DFT-LDA gives the anatase phase of TiO<sub>2</sub> ((112) epilayer, biaxial strain +2%, SG C2/c, parent anatase axes, a ≤ b, single domain, T = 0 K, const. strain) (remark: the same calculation in r2SCAN+rVV10 missed its lab check) a mean static relative permittivity of 48.1, a static dielectric constant perpendicular to the film of 43.8, a static dielectric tensor component ε<sub>aa</sub> of 57.6, a static dielectric tensor component ε<sub>bb</sub> of 57.6 and a total (ionic + electronic) dielectric constant in the c direction of 29.1.
r2SCAN+rVV10 predicts that tetragonal (P42/nmc) HfO2 with N on 1.56% of the anion sites and F on 1.56% of the anion sites (stress-free, Hf32O62NF cell) (remark: this method missed its lab check; linear only in small fields; functionals disagree widely) has a mean static dielectric constant at fixed strain of 126.2, a lowest principal low-frequency permittivity at constant strain, electronic plus ionic of 17.5, an intermediate principal static κ at fixed strain of 111.6 and a highest principal component of the static clamped-strain permittivity of 249.6.
DFT-LDA predicts that gadolinium-doped Hf<sub>0.5</sub>Zr<sub>0.5</sub>O<sub>2</sub> in the polar Pca2_1 phase, Gd on 6.25% of cation sites with compensating V_O on 1.56% of O sites ((111) thin film under 0% biaxial strain, one quasirandom Hf<sub>15</sub>Zr<sub>15</sub>Gd<sub>2</sub>O<sub>63</sub> supercell) (remark: not checked against measurements) has a mean static dielectric constant at fixed strain of 23.1, an out-of-plane static relative permittivity of the film, strain-clamped of 22.9, a mean high-frequency relative permittivity of 5.26, a static dielectric constant along the long a axis at fixed strain of 20.1, a static dielectric tensor component ε<sub>22</sub> at constant strain of 24.7 and an ε<sub>cc</sub>(0) at fixed strain, c being the polar axis of 24.5.
DFT-LDA predicts that monoclinic (P21/c) ZrO2 with Mn on 6.25% of the cation sites and compensating vacancies on 3.12% of the O sites (stress-free, one quasi-random Zr30Mn2O62 cell) has a mean static dielectric constant at fixed strain of 19.2, a lowest principal low-frequency permittivity at constant strain, electronic plus ionic of 16.3, an intermediate principal static κ at fixed strain of 19.9 and a highest principal component of the static clamped-strain permittivity of 21.4.
r²SCAN gives t-HfO<sub>2</sub> (P42/nmc) (polar-phase (101) in-plane lattice, ε<sub>∥</sub> = +1%, this phase in its lowest-energy epitaxial orientation) (remark: the same calculation in r2SCAN+rVV10 missed its lab check; functionals disagree widely) a mean static dielectric constant at fixed strain of 111.5, a clamped out-of-plane static dielectric constant, with the fourfold axis tilted about 45° from the normal of 88.0, a lowest principal low-frequency permittivity at constant strain, electronic plus ionic of 16.5, an intermediate principal static κ at fixed strain of 146.9 and a highest principal component of the static clamped-strain permittivity of 171.0.
r²SCAN predicts that tetragonal (P42/nmc) Hf<sub>0.5</sub>Zr<sub>0.5</sub>O<sub>2</sub> with uncompensated O vacancies on 3.12% of the O sites (epitaxial constraint: polar phase (001), biaxial strain 0%, orientation of lowest energy for this phase, 1 SQS, Hf<sub>16</sub>Zr<sub>16</sub>O<sub>62</sub>) (remark: the same calculation in r2SCAN+rVV10 missed its lab check) has a mean static dielectric constant at fixed strain of 81.3, a static ε^S<sub>33</sub> in the film frame, with the fourfold axis in the film plane of 115.7, a lowest principal low-frequency permittivity at constant strain, electronic plus ionic of 17.9, an intermediate principal static κ at fixed strain of 110.2 and a highest principal component of the static clamped-strain permittivity of 115.8.
DFT-LDA gives the perovskite phase of CaZrO<sub>3</sub> (monodomain epitaxial (111) film, misfit strain +2%, P21/c symmetry, a ≤ b ≤ c in pseudocubic notation, at 0 K and constant strain) (remark: not checked against measurements) a mean static relative permittivity of 41.6, a static dielectric constant perpendicular to the film of 42.0, a static dielectric tensor component ε<sub>aa</sub> of 29.3, a static dielectric tensor component ε<sub>bb</sub> of 29.3 and a total (ionic + electronic) dielectric constant in the c direction of 66.1.
GGA-PBEsol gives polar o-phase (Pca21) ZrO<sub>2</sub> containing uncompensated O vacancies at a site concentration of 3.12% ((001) film under 0% biaxial epitaxial strain, Zr<sub>32</sub>O<sub>62</sub> cell) (remark: not checked against measurements) a mean static dielectric constant at fixed strain of 26.2, an out-of-plane static relative permittivity of the film, strain-clamped of 27.1, a mean high-frequency relative permittivity of 6.09, a static dielectric constant along the long a axis at fixed strain of 23.1, a static dielectric tensor component ε<sub>22</sub> at constant strain of 28.5 and an ε<sub>cc</sub>(0) at fixed strain, c being the polar axis of 27.1.
r2SCAN+rVV10 gives 12.5 cat.% Gd + 6.25 cat.% Ge co-doped tetragonal Hf<sub>0.5</sub>Zr<sub>0.5</sub>O<sub>2</sub> (P42/nmc) with compensating O vacancies on 3.12% of O sites (unstressed, disorder represented by a single Hf<sub>13</sub>Zr<sub>13</sub>Gd<sub>4</sub>Ge<sub>2</sub>O<sub>62</sub> quasirandom cell) (remark: this method missed its lab check; the tetragonal cell is distorted, and is tetragonal only on average) a mean static dielectric constant at fixed strain of 35.2, a lowest principal low-frequency permittivity at constant strain, electronic plus ionic of 31.6, an intermediate principal static κ at fixed strain of 33.5 and a highest principal component of the static clamped-strain permittivity of 40.5.
r²SCAN gives W-doped polar orthorhombic (Pca2_1) HfO<sub>2</sub> with W on 12.5% of the cation sites and compensating vacancies on 6.25% of the cation sites (unstressed, disorder represented by a single Hf<sub>26</sub>W<sub>4</sub>O<sub>64</sub> quasirandom cell) a mean static dielectric constant at fixed strain of 25.0, a static dielectric constant along the long a axis at fixed strain of 20.9, a static dielectric tensor component ε<sub>22</sub> at constant strain of 26.6 and an ε<sub>cc</sub>(0) at fixed strain, c being the polar axis of 27.7.
r2SCAN+rVV10 with PBEsol's Born charges and ε∞ predicts that an anatase TiO<sub>2</sub> supercell of 8 formula units with 2 Ti replaced by In and 2 H added interstitially (lowest-energy arrangement identified, zero stress, space group P1, ideal anatase setting with a ≤ b, monodomain, clamped (constant-strain) response at 0 K) (remark: this method missed its lab check) has a mean static relative permittivity of 38.4, a static dielectric tensor component ε<sub>aa</sub> of 30.4, a static dielectric tensor component ε<sub>bb</sub> of 63.6 and a total (ionic + electronic) dielectric constant in the c direction of 21.3.
DFT-LDA gives Y-doped ferroelectric ZrO<sub>2</sub> (Pca21, 6.25% cation substitution, 1.56% of O sites vacant for charge compensation) with dopants filling adjacent (001) cation planes one after another (variable-cell relaxation to zero stress, Zr<sub>30</sub>Y<sub>2</sub>O<sub>63</sub> supercell) a mean static dielectric constant at fixed strain of 28.9, a mean high-frequency relative permittivity of 5.40, a static dielectric constant along the long a axis at fixed strain of 21.9, a static dielectric tensor component ε<sub>22</sub> at constant strain of 28.5 and an ε<sub>cc</sub>(0) at fixed strain, c being the polar axis of 36.5.
DFT-LDA gives (Y, Sb) co-doped anatase TiO<sub>2</sub> (1 Y_Ti + 1 Sb_Ti in 8 f.u.) (clamped single-domain crystal at 0 K, lowest-energy atomic arrangement found, optimized at zero stress, space group Cm, referred to ideal anatase axes a ≤ b) (remark: the same calculation in r2SCAN+rVV10 missed its lab check; functionals disagree on whether it's polar; the cell is polar, so this may be a frozen ferroelectric's response) a mean static relative permittivity of 48.0, a static dielectric tensor component ε<sub>aa</sub> of 32.1, a static dielectric tensor component ε<sub>bb</sub> of 92.6 and a total (ionic + electronic) dielectric constant in the c direction of 19.3.
r²SCAN predicts that dual cation-doped m-HfO<sub>2</sub> (P21/c) with Gd on 6.25% and Ce on 3.12% of cation sites and charge-compensating vacancies on 1.56% of O sites (unstressed, disorder represented by a single Hf<sub>29</sub>Gd<sub>2</sub>CeO<sub>63</sub> quasirandom cell) has a mean static dielectric constant at fixed strain of 18.5, a lowest principal low-frequency permittivity at constant strain, electronic plus ionic of 15.7, an intermediate principal static κ at fixed strain of 19.3 and a highest principal component of the static clamped-strain permittivity of 20.6.
r2SCAN+rVV10 gives monoclinic (P21/c) HfO2 with Y on 6.25% of the cation sites, Si on 3.12% of the cation sites and compensating vacancies on 1.56% of the O sites (stress-free, one quasi-random Hf29Y2SiO63 cell) a mean static dielectric constant at fixed strain of 17.1, a lowest principal low-frequency permittivity at constant strain, electronic plus ionic of 14.6, an intermediate principal static κ at fixed strain of 17.3 and a highest principal component of the static clamped-strain permittivity of 19.5.
r2SCAN+rVV10 with PBEsol's Born charges and ε∞ predicts that Zr-doped anatase TiO<sub>2</sub> (1 Zr replacing Ti per 8 f.u.) (single-domain (101) film, 0% epitaxial strain, P-42m phase, parent anatase axes, T = 0 K, fixed strain) (remark: this method missed its lab check) has a mean static relative permittivity of 61.3, a static dielectric constant perpendicular to the film of 71.9, a static dielectric tensor component ε<sub>aa</sub> of 79.0, a static dielectric tensor component ε<sub>bb</sub> of 79.1 and a total (ionic + electronic) dielectric constant in the c direction of 25.8.
r2SCAN+rVV10 gives barium-doped Hf<sub>0.5</sub>Zr<sub>0.5</sub>O<sub>2</sub> in the polar Pca2_1 phase, Ba on 3.12% of cation sites with compensating V_O on 1.56% of O sites ((111) thin film under -3% biaxial strain, one quasirandom Zr<sub>16</sub>Hf<sub>15</sub>BaO<sub>63</sub> supercell) (remark: not checked against measurements) a mean static dielectric constant at fixed strain of 22.3, an out-of-plane static relative permittivity of the film, strain-clamped of 24.0, a mean high-frequency relative permittivity of 4.91, a static dielectric constant along the long a axis at fixed strain of 19.1, a static dielectric tensor component ε<sub>22</sub> at constant strain of 22.1 and an ε<sub>cc</sub>(0) at fixed strain, c being the polar axis of 25.7.
r2SCAN+rVV10 with PBEsol's Born charges and ε∞ gives TiO<sub>2</sub>:Bi,Ta (rutile, 1 Bi_Ti + 1 Ta_Ti in 8 f.u.) (lowest-energy config. found, zero-stress cell, s.g. Cm, ideal-rutile axes a ≤ b, monodomain, const. strain, 0 K) (remark: this method missed its lab check; the cell is polar, so this may be a frozen ferroelectric's response; undoped rutile TiO2 comes out much too soft) a mean static relative permittivity of 67.2, a static dielectric tensor component ε<sub>aa</sub> of 65.8, a static dielectric tensor component ε<sub>bb</sub> of 65.8 and a total (ionic + electronic) dielectric constant in the c direction of 69.9.
GGA-PBEsol gives rutile TiO2 with 1 Zr for Ti in 8 formula units ((110) film clamped to the lattice of MoO2, space group Cm, the ideal rutile cell's axes a ≤ b, single domain at 0 K and fixed strain) (remark: the same calculation in r2SCAN+rVV10 missed its lab check; for one orientation of the dopants; the cell is polar, so this may be a frozen ferroelectric's response; undoped rutile TiO2 comes out much too soft) a mean static relative permittivity of 68.6, a static dielectric constant perpendicular to the film of 92.5, a static dielectric tensor component ε<sub>aa</sub> of 62.5, a static dielectric tensor component ε<sub>bb</sub> of 62.5 and a total (ionic + electronic) dielectric constant in the c direction of 80.8.
GGA-PBEsol gives TiO<sub>2</sub>:Ga,P (rutile, 1 Ga_Ti + 1 P_Ti in 8 f.u.) (configuration: lowest energy found, geometry: stress-free, space group: P1, axes: ideal rutile with a ≤ b, single domain, 0 K, fixed strain) (remark: the same calculation in r2SCAN+rVV10 missed its lab check; functionals give different space groups; the cell is polar, so this may be a frozen ferroelectric's response; undoped rutile TiO2 comes out much too soft) a mean static relative permittivity of 83.4, a static dielectric tensor component ε<sub>aa</sub> of 80.6, a static dielectric tensor component ε<sub>bb</sub> of 88.6 and a total (ionic + electronic) dielectric constant in the c direction of 81.0.
r2SCAN+rVV10 predicts that 6.25 cat.% La + 6.25 cat.% Al co-doped tetragonal Hf<sub>0.5</sub>Zr<sub>0.5</sub>O<sub>2</sub> (P42/nmc) with compensating O vacancies on 3.12% of O sites (unstressed, disorder represented by a single Hf<sub>14</sub>Zr<sub>14</sub>La<sub>2</sub>Al<sub>2</sub>O<sub>62</sub> quasirandom cell) (remark: this method missed its lab check; the tetragonal cell is distorted, and is tetragonal only on average) has a mean static dielectric constant at fixed strain of 29.5, a lowest principal low-frequency permittivity at constant strain, electronic plus ionic of 24.2, an intermediate principal static κ at fixed strain of 31.4 and a highest principal component of the static clamped-strain permittivity of 32.9.
DFT-LDA predicts that polar orthorhombic (Pca21) ZrO2 with Ba on 3.12% of the cation sites and compensating vacancies on 1.56% of the O sites ((111) film at -2% biaxial strain, one quasi-random Zr31BaO63 cell) (remark: not checked against measurements) has a mean static dielectric constant at fixed strain of 24.0, an out-of-plane static relative permittivity of the film, strain-clamped of 25.1, a mean high-frequency relative permittivity of 5.49, a static dielectric constant along the long a axis at fixed strain of 20.6, a static dielectric tensor component ε<sub>22</sub> at constant strain of 24.4 and an ε<sub>cc</sub>(0) at fixed strain, c being the polar axis of 27.1.
r2SCAN+rVV10 gives tetragonal (P42/nmc) HfO<sub>2</sub> with uncompensated O vacancies on 1.56% of the O sites (epitaxially constrained to the polar phase's 0% biaxially strained (001) plane, in its own most stable orientation, Hf<sub>32</sub>O<sub>63</sub> cell) (remark: this method missed its lab check; functionals disagree widely) a mean static dielectric constant at fixed strain of 84.0, a static ε^S<sub>33</sub> in the film frame, with the fourfold axis in the film plane of 120.4, a lowest principal low-frequency permittivity at constant strain, electronic plus ionic of 16.7, an intermediate principal static κ at fixed strain of 114.8 and a highest principal component of the static clamped-strain permittivity of 120.5.
DFT-LDA predicts that 6.25 cat.% Gd + 3.12 cat.% Ce co-doped tetragonal ZrO<sub>2</sub> (P42/nmc) with compensating O vacancies on 1.56% of O sites (unstressed, disorder represented by a single Zr<sub>29</sub>Gd<sub>2</sub>CeO<sub>63</sub> quasirandom cell) (remark: the same calculation in r2SCAN+rVV10 missed its lab check) has a mean static dielectric constant at fixed strain of 36.0, a lowest principal low-frequency permittivity at constant strain, electronic plus ionic of 25.2, an intermediate principal static κ at fixed strain of 37.4 and a highest principal component of the static clamped-strain permittivity of 45.4.
GGA-PBEsol gives orthorhombic Pca2₁ ZrO<sub>2</sub> with Ge on 6.25% of cation sites, the dopants ordered in consecutive neighbouring cation planes perpendicular to the polar phase's b axis (variable-cell relaxation to zero stress, Zr<sub>30</sub>Ge<sub>2</sub>O<sub>64</sub> supercell) (remark: linear only in small fields; functionals disagree widely) a mean static dielectric constant at fixed strain of 28.2, a static dielectric constant along the long a axis at fixed strain of 21.9, a static dielectric tensor component ε<sub>22</sub> at constant strain of 29.6 and an ε<sub>cc</sub>(0) at fixed strain, c being the polar axis of 33.1.
DFT-LDA gives tetragonal P42/nmc HfO<sub>2</sub> with Ca substituting 3.12% of the cation sites and charge-compensating vacancies on 1.56% of the O sites (epitaxial constraint: polar phase (111), biaxial strain -3%, orientation of lowest energy for this phase, 1 SQS, Hf<sub>31</sub>CaO<sub>63</sub>) (remark: the same calculation in r2SCAN+rVV10 missed its lab check; the tetragonal cell is distorted, and is tetragonal only on average) a mean static dielectric constant at fixed strain of 23.2, a clamped out-of-plane static dielectric constant, with the fourfold axis tilted about 55° from the normal of 24.3, a lowest principal low-frequency permittivity at constant strain, electronic plus ionic of 16.7, an intermediate principal static κ at fixed strain of 24.7 and a highest principal component of the static clamped-strain permittivity of 28.3.
DFT-LDA gives TiO<sub>2</sub> in the rutile structure with Pb on 1 of the Ti sites and F on 2 of the O sites in 8 formula units (lowest-energy config. found, zero-stress cell, s.g. Imm2, ideal-rutile axes a ≤ b, monodomain, const. strain, 0 K) (remark: the same calculation in r2SCAN+rVV10 missed its lab check; undoped rutile TiO2 comes out much too soft) a mean static relative permittivity of 31.9, a static dielectric tensor component ε<sub>aa</sub> of 31.8, a static dielectric tensor component ε<sub>bb</sub> of 31.8 and a total (ionic + electronic) dielectric constant in the c direction of 32.1.
DFT-LDA gives monoclinic (P21/c) Hf0.5Zr0.5O2 with Sc on 6.25% of the cation sites and compensating vacancies on 1.56% of the O sites (clamped to the polar phase's (001) plane at -2% biaxial strain, in its own lowest orientation, one quasi-random Hf15Zr15Sc2O63 cell) (remark: not checked against measurements) a mean static dielectric constant at fixed strain of 17.4, a clamped out-of-plane static dielectric constant with the long axis normal to the film and the 2-fold axis in-plane of 15.0, a mean high-frequency relative permittivity of 5.13, a lowest principal low-frequency permittivity at constant strain, electronic plus ionic of 14.8, an intermediate principal static κ at fixed strain of 18.2 and a highest principal component of the static clamped-strain permittivity of 19.1.
HSE gives tetragonal (P42/nmc) Hf0.5Zr0.5O2 with Al on 9.38% of the cation sites and P on 9.38% of the cation sites (stress-free, one quasi-random Hf13Zr13Al3P3O64 cell) (remark: the same calculation in r2SCAN+rVV10 missed its lab check; the tetragonal cell is distorted, and is tetragonal only on average) a mean static dielectric constant at fixed strain of 24.5, a lowest principal low-frequency permittivity at constant strain, electronic plus ionic of 19.8, an intermediate principal static κ at fixed strain of 25.4 and a highest principal component of the static clamped-strain permittivity of 28.1.
DFT-LDA predicts that dual cation-doped m-HfO<sub>2</sub> (P21/c) with Gd on 12.5% and Ce on 6.25% of cation sites and charge-compensating vacancies on 3.12% of O sites (unstressed, disorder represented by a single Hf<sub>26</sub>Gd<sub>4</sub>Ce<sub>2</sub>O<sub>62</sub> quasirandom cell) has a mean static dielectric constant at fixed strain of 18.4, a lowest principal low-frequency permittivity at constant strain, electronic plus ionic of 16.6, an intermediate principal static κ at fixed strain of 18.2 and a highest principal component of the static clamped-strain permittivity of 20.5.
r²SCAN predicts that polar orthorhombic ZrO<sub>2</sub> (space group Pca2_1) with 6.25% of the cations replaced by Sc and 6.25% by Nb (unstressed, disorder represented by a single Zr<sub>28</sub>Sc<sub>2</sub>Nb<sub>2</sub>O<sub>64</sub> quasirandom cell) has a mean static dielectric constant at fixed strain of 26.7, a static dielectric constant along the long a axis at fixed strain of 22.4, a static dielectric tensor component ε<sub>22</sub> at constant strain of 28.9 and an ε<sub>cc</sub>(0) at fixed strain, c being the polar axis of 28.7.
GGA-PBEsol gives polar o-phase (Pca21) Hf<sub>0.5</sub>Zr<sub>0.5</sub>O<sub>2</sub> containing uncompensated O vacancies at a site concentration of 1.56% ((001) thin film under -2% biaxial strain, one quasirandom Hf<sub>16</sub>Zr<sub>16</sub>O<sub>63</sub> supercell) (remark: not checked against measurements) a mean static dielectric constant at fixed strain of 22.7, an out-of-plane static relative permittivity of the film, strain-clamped of 23.8, a mean high-frequency relative permittivity of 5.56, a static dielectric constant along the long a axis at fixed strain of 20.0, a static dielectric tensor component ε<sub>22</sub> at constant strain of 24.2 and an ε<sub>cc</sub>(0) at fixed strain, c being the polar axis of 23.8.